NH2/NH-terminated β-Si3N4(0001) (6.0 and 6.0 nm⁻², respectively), etch step (*N)Si(OH)3 + H2O(g) → *NH + Si(OH)4(g) (H2O breaking the last Si-N back bond; once the site has reacted with 2 H2O), lateral cell area of 1.50 nm² / r2SCAN+rVV10 / length of the N–H bond formed in the reaction, in the product geometry 1.01 Å
a-Ta2O5 (4.7 OH/nm²), reaction Hf(NMe2)4 → HfC8H24N4(H2)* (in which the surface's O-H bond parts, with what it took from the surface in brackets; Hf(NMe2)4 = tetrakis(dimethylamido)hafnium), lateral cell area: 1.27 nm² / r2SCAN+rVV10 (remark: one patch of a glass that a learned potential made; the slab has a lower form) / length of the new N-H bond in the product (shorter of two) 1.03 Å / length of the new N-H bond in the product (longer of two) 1.05 Å
bare cubic TaN(100), distorted, etch step *NH + HCl(g) → Cl (on 1 Ta) + *NH-H (HCl splitting its H-Cl bond; once the site has reacted with 1 HCl), 1.54 nm² cell / r2SCAN+rVV10 (remark: the ideal slab's distortion is peculiar to this cell) / length of the N–H bond formed in the reaction, in the product geometry 1.02 Å
AlN(10-10) with each surface Al terminated by one F and each surface N by one H, etch step *NH + HF(g) → F (on 1 Al) + *NH-H (HF splitting its H-F bond), periodic slab with a lateral area of 0.93 nm² / r2SCAN+rVV10 (remark: the product has a lower form) / r(N–H) (newly formed bond, product) 1.04 Å
α-cristobalite SiO2(101) with 4.9 single silanols per nm², etch step (*NH)SiF3 + H2O(g) → *NH2 + SiF3(OH)(g) (H2O breaking the last Si-N back bond), 1.63 nm² cell / r2SCAN+rVV10 / r(N–H) (newly formed bond, product) 1.01 Å